Simulation summary

cubic CdNa2Pb (F-43m), relaxed using the r2SCAN functional by GGA-PBEsol => product ρλ of resistivity and mean free path (constant mean free path) 39.1 ×10⁻¹⁶ Ω m²
CsCl-type IrLu, relaxed using the r2SCAN functional by r²SCAN => product ρλ of resistivity and mean free path (constant mean free path) 19.7 ×10⁻¹⁶ Ω m²
antifluorite Ir2P, relaxed using the r2SCAN functional by LAK (remark: the lattice has imaginary phonons at 295 K in one or more functionals) => product ρλ of resistivity and mean free path (constant mean free path) 9.16 ×10⁻¹⁶ Ω m²
MnP-type PdSi, relaxed using the r2SCAN functional, b the shortest axis and c the longest by GGA-PBEsol => product ρλ of resistivity and mean free path (constant mean free path, along a) 11.2 ×10⁻¹⁶ Ω m², product ρλ of resistivity and mean free path (constant mean free path, along b) 15.1 ×10⁻¹⁶ Ω m², product ρλ of resistivity and mean free path (constant mean free path, along c) 16.4 ×10⁻¹⁶ Ω m², product ρλ of resistivity and mean free path (constant mean free path, from the conductivity's mean over directions) 13.9 ×10⁻¹⁶ Ω m²
orthorhombic CuMg4Y (Cmmm), DFT-r2SCAN optimised structure, c0 < a0 < b0 by r²SCAN => product ρλ of resistivity and mean free path (constant mean free path, along a) 25.3 ×10⁻¹⁶ Ω m², product ρλ of resistivity and mean free path (constant mean free path, along b) 31.3 ×10⁻¹⁶ Ω m², product ρλ of resistivity and mean free path (constant mean free path, along c) 12.9 ×10⁻¹⁶ Ω m², product ρλ of resistivity and mean free path (constant mean free path, from the conductivity's mean over directions) 20.2 ×10⁻¹⁶ Ω m²
tetragonal Ag2LaSi2 (I4/mmm), relaxed using the r2SCAN functional by r²SCAN => product ρλ of resistivity and mean free path (constant mean free path, along a) 21.5 ×10⁻¹⁶ Ω m², product ρλ of resistivity and mean free path (constant mean free path, along c) 18.6 ×10⁻¹⁶ Ω m², product ρλ of resistivity and mean free path (constant mean free path, from the conductivity's mean over directions) 20.5 ×10⁻¹⁶ Ω m²
LuCoGe2 (Cmcm), r2SCAN structure, axes a < c < b by r2SCAN + SOC => product ρλ of resistivity and mean free path (constant mean free path, along a) 11.3 ×10⁻¹⁶ Ω m², product ρλ of resistivity and mean free path (constant mean free path, along b) 38.3 ×10⁻¹⁶ Ω m², product ρλ of resistivity and mean free path (constant mean free path, along c) 8.96 ×10⁻¹⁶ Ω m², product ρλ of resistivity and mean free path (constant mean free path, from the conductivity's mean over directions) 13.3 ×10⁻¹⁶ Ω m²
MoSi2-type Ti2Zn (I4/mmm), r2SCAN structure by GGA-PBEsol => product ρλ of resistivity and mean free path (constant mean free path, along a) 9.59 ×10⁻¹⁶ Ω m², product ρλ of resistivity and mean free path (constant mean free path, along c) 12.8 ×10⁻¹⁶ Ω m², product ρλ of resistivity and mean free path (constant mean free path, from the conductivity's mean over directions) 10.5 ×10⁻¹⁶ Ω m²